| Formula | Method | Remark | E_ads (negative if bound) [eV] | Formation energy relative to CH4(g) and H2(g) [eV] |
|---|---|---|---|---|
| CH3C(CH2)CH3 adsorbed on the Al/Ru-terminated RuAl(110) surface | RPBE//rev-vdW-DF2 | the same calculation in rev-vdW-DF2 missed its lab check | -0.19 | 3.49 |